{"formula": "initially bare In0.5Ga0.5As(110), after adsorbing 16.5 Cl per nm²", "case": "reaction 1/2 Cl2(g) → Cl(surface), 1.46 nm² cell", "xc": "rev-vdW-DF2//r2SCAN+rVV10", "remark": "r2SCAN+rVV10 missed its lab check on metals; a rebuilt layer, which a real surface needn't reach; the alloy is an ordered stand-in", "cumulative average reaction energy up to this coverage, starting from zero [eV]": -1.44, "ΔE_r averaged over the coverage interval starting at 12.3 nm⁻² and ending at this coverage [eV]": -1.17}
{"formula": "diamond(100)-(2×1), with one H on each dimer atom, after replacing 1.0 H per nm² by Br", "case": "reaction H(surface) + HBr(g) → Br(surface) + H2(g), simulation cell with a 1.01 nm² cross-section parallel to the surface", "xc": "HSE06//r2SCAN+rVV10", "remark": "r2SCAN+rVV10 missed its lab check on metals", "cumulative average reaction energy up to this coverage, starting from zero [eV]": 0.85}
{"formula": "N/Mo(211) with 6.2 N atoms nm⁻² adsorbed on the originally clean surface", "case": "reaction NH3(g) → N(surface) + 3/2 H2(g), simulation cell with a 0.97 nm² cross-section parallel to the surface", "xc": "RPBE//r2SCAN+rVV10", "remark": "r2SCAN+rVV10 missed its lab check; r2SCAN+rVV10's magnetism here may be an artefact", "cumulative average reaction energy up to this coverage, starting from zero [eV]": -0.32}
{"formula": "O-precovered W(110) (θ_O = 0.5 ML, 2×1, threefold hollows) after Cl adsorption to a coverage of 10.6 nm⁻²", "case": "reaction HCl(g) → Cl(surface) + 1/2 H2(g), simulation cell with a 1.13 nm² cross-section parallel to the surface", "xc": "RPBE//r2SCAN+rVV10", "remark": "r2SCAN+rVV10 missed its lab check; a rebuilt layer, which a real surface needn't reach", "cumulative average reaction energy up to this coverage, starting from zero [eV]": -0.18}
{"formula": "initially bare Si(111), with adatoms and rest atoms (2×2), after adsorbing 2.6 Br per nm²", "case": "reaction 1/2 Br2(g) → Br(surface), 1.53 nm² cell", "xc": "HSE06//r2SCAN+rVV10", "remark": "r2SCAN+rVV10 missed its lab check on metals", "cumulative average reaction energy up to this coverage, starting from zero [eV]": -2.32, "ΔE_r averaged over the coverage interval starting at 1.3 nm⁻² and ending at this coverage [eV]": -2.37}
{"formula": "Ge(110) with a full H monolayer, one per outermost Ge, plus 8.8 adsorbed O per nm²", "case": "reaction O(g) → O(surface), simulation cell with a 1.36 nm² cross-section parallel to the surface", "xc": "r2SCAN+rVV10", "remark": "this method missed its lab check on metals", "cumulative average reaction energy up to this coverage, starting from zero [eV]": -5.58}
{"formula": "AlN(10-10) with 1.1 × 10¹⁴ NH2 cm⁻² replaced by Br, starting from one NH2 per top Al and one H per top N", "case": "reaction NH2(surface) + HBr(g) → Br(surface) + NH3(g), simulation cell with a 0.93 nm² cross-section parallel to the surface", "xc": "RPA@PBEsol//r2SCAN+rVV10", "remark": "not checked against measurements", "cumulative average reaction energy up to this coverage, starting from zero [eV]": -0.96}
{"formula": "initially bare α-Al2O3(1-102), after replacing 12.3 O per nm² by S", "case": "reaction O(surface) + H2S(g) → S(surface) + H2O(g), 1.22 nm² cell", "xc": "RPBE//r2SCAN+rVV10", "remark": "not checked against measurements; a rebuilt layer, which a real surface needn't reach", "cumulative average reaction energy up to this coverage, starting from zero [eV]": 0.58, "ΔE_r averaged over the coverage interval starting at 8.2 nm⁻² and ending at this coverage [eV]": 0.90}
{"formula": "bare ZrN(100) following sulfur adsorption, 14.3 × 10¹⁴ cm⁻² S added", "case": "reaction S(g) → S(surface), simulation cell with a 0.84 nm² cross-section parallel to the surface", "xc": "r2SCAN+rVV10", "remark": "not checked against measurements; a rebuilt layer, which a real surface needn't reach; its electronic state is in doubt; the slab may be too thin", "cumulative average reaction energy up to this coverage, starting from zero [eV]": -4.24}
{"formula": "(10-10) surface of GaN, capped with one OH per top-layer Ga and one H per top-layer N, after uptake of 2.0 HF per nm²", "case": "reaction HF(g) → HF(surface, split or whole), simulation cell with a 0.99 nm² cross-section parallel to the surface", "xc": "rev-vdW-DF2//r2SCAN+rVV10", "remark": "not checked against measurements; a rebuilt layer, which a real surface needn't reach", "cumulative average reaction energy up to this coverage, starting from zero [eV]": -0.99, "ΔE_r averaged over the coverage interval starting at 1.0 nm⁻² and ending at this coverage [eV]": -0.86}
{"formula": "S/Nb(110) with 6.5 S atoms nm⁻² adsorbed on the originally clean surface", "case": "reaction 1/2 S2(g) → S(surface), simulation cell with a 0.92 nm² cross-section parallel to the surface", "xc": "RPBE//r2SCAN+rVV10", "remark": "r2SCAN+rVV10 missed its lab check", "cumulative average reaction energy up to this coverage, starting from zero [eV]": -3.37, "ΔE_r averaged over the coverage interval starting at 4.3 nm⁻² and ending at this coverage [eV]": -2.75}
{"formula": "β-phase Si3N4(10-10) with 4.5 nm⁻² NH2 and 4.5 nm⁻² NH, with 3.0 nm⁻² NH2 exchanged for F", "case": "reaction NH2(surface) + 1/2 F2(g) → F(surface) + 1/2 N2(g) + H2(g), simulation cell with a 1.32 nm² cross-section parallel to the surface", "xc": "r2SCAN+rVV10", "remark": "not checked against measurements", "cumulative average reaction energy up to this coverage, starting from zero [eV]": -2.91}